Calculated properties

intermetallic CoIn3 (space group P4_2/mnm) by DFT-LDA => density of states within about 0.4 eV of the Fermi level 0.473 states/eV per atom
Al3B3Sb4As2 (space group P3m1), -2.4% biaxial strain in the (0001) plane, other dimensions held by r2SCAN meta-GGA => calculated band gap 0.0 eV
ScWF6 (space group Fm-3m) by DFT (PBEsol) => lowest optical phonon at the zone centre (negative if imaginary) 57.20 cm⁻¹
intermetallic Au5Al (space group P4/mmm) by HSE06 hybrid DFT (remark: doubtful: it relaxed to a cell whose proportions differ from the given one's by over 8%) => formation energy -0.1 eV/atom
C3H6N8O (space group P2_1/c) by r2SCAN+rVV10 => calculated smallest direct gap 3.448 eV
Ba2Pt6Si (space group C2/m) by PET-OMat-S (machine-learned potential) => shear modulus (Hill average) 35.51 GPa, Young's modulus (Hill average) 95.92 GPa, Poisson's ratio (Hill average) 0.350, longitudinal speed of sound in a polycrystal 3.398 km/s, transverse speed of sound in a polycrystal 1.630 km/s, elastic Debye temperature 199.9 K
intermetallic Mn2CoPd9 (space group I4/mmm), I4/mmm ordered phase, 56% dissimilar pairs by EV93 => density of states within about 0.4 eV of the Fermi level 0.926 states/eV per atom, spin polarisation near the Fermi level -28.29 %, largest spin moment on one atom 3.929 μB
Na2ThP2 (sodium thorium phosphide) (space group P-3m1) by HSEsol => lowest optical phonon at the zone centre (negative if imaginary) 120.8 cm⁻¹
K2CdSnI6 (potassium cadmium tin iodide) (space group R3), biaxially strained by -2% in the (0001) plane by HSE06 hybrid DFT => strain normal to the (0001) plane 2.733 %
LuCsCl2Br2 (space group R3m), P = 1 GPa by HSE06@PBE => calculated band gap 5.7 eV
CaFeRhP2 (calcium iron rhodium phosphide) (space group I-4m2) by MACE-MPA-0 (machine-learned potential) => volume 15 Å³/atom
Ba3SrNb2O9 (barium strontium niobium oxide) (space group P-3m1), uniaxially strained by +2.4% along [11-20], zero transverse strain by MACE-MPA-0 (machine-learned potential) => energy relative to the unstrained cell 4.747 meV/atom, uniaxial stress, positive in tension 3.747 GPa
Nd2MnIr4As3 (neodymium manganese iridium arsenide) (space group P-4m2) by MGGAC => density of states within about 0.2 eV of the Fermi level 0.451 states/eV per atom, spin polarisation near the Fermi level 0.63 %, largest spin moment on one atom 3.678 μB
RaSr2RhO5 (radium strontium rhodium oxide) (space group Immm) by r2SCAN meta-GGA => density 6.982 g/cm³, mean distance to the nearest neighbour 2.230 Å, lattice constant a 3.856 Å, lattice constant b 6.078 Å, lattice constant c 11.86 Å, mean distance from the Ra site to its 10 nearest neighbours 2.968 Å
intermetallic La5Ga4 (space group C2/m) by HSE06 hybrid DFT => calculated band gap 0.0 eV
Hf2TiCr3C2 (hafnium titanium chromium carbide) (space group P3m1) by PET-OMat-S (machine-learned potential) => formation energy -0.1 eV/atom
intermetallic Pd3NiAu2 (space group P4/mmm), spin polarization neglected by BLYP (remark: doubtful: it includes the strain energy of another functional's geometry) => energy relative to the ferromagnetic start 135.4 meV per Ni atom
Sn3Si4Ge7 (space group R3m), R3m ordered phase, 29% dissimilar pairs by PET-OMat-S (machine-learned potential) => elastic constant C44 32.60 GPa, Poisson's ratio (Hill average) 0.237, Vickers hardness (empirical estimate) 5.436 GPa, longitudinal speed of sound in a polycrystal 4.767 km/s, transverse speed of sound in a polycrystal 2.799 km/s, elastic Debye temperature 315.0 K
WNi2Si2 (tungsten nickel silicide) (space group I4/mmm), in the NbNi2Si2 lattice by DFT-LDA => calculated band gap 0.0 eV
LiCuPb2Cl6 (lithium copper lead chloride) (space group R3) by r2SCAN meta-GGA (remark: doubtful: it includes the strain energy of another functional's geometry) => formation energy -1.3 eV/atom
intermetallic AuPd4In (space group Cmmm) by DFT (PBEsol) => elastic Debye temperature 265.7 K
W (space group Fm-3m) by EAM (force field) (remark: doubtful: the cell is unstable against strain in DFT) => bulk modulus 167 GPa; vs observed: W (Im-3m): bulk modulus 300 GPa (single crystal, from elastic constants)
CO2 (space group Pbcn) by GW (G0W0@PBE) => calculated band gap 10.3 eV
Pd2Si (space group P-62m), -1% biaxial strain in the (10-10) plane by DFT (PBEsol) => calculated band gap 0.0 eV; vs observed: unstrained Pd2Si (P-62m): band gap 0 eV (a metal, no gap)